Simulation summary

compound	functional	remark	std. dev. of ΔE$_{r}$ per H over sites, vacancy filled from H$_{2}$ gas, charge 0 when empty and 0 when filled, Fermi level at the conduction band minimum [eV]	std. dev. of ΔE$_{r}$ per H over sites, vacancy filled from H$_{2}$ gas, charge +2 when empty and 0 when filled, Fermi level at the conduction band minimum [eV]
doubly H-occupied O vacancy in a-InGaZnO$_{4}$ (quench rate 270×10¹² K/s)	HSE06 (relaxed in HSE06)	a learned potential made the glass; not checked against measurements	0.24	0.42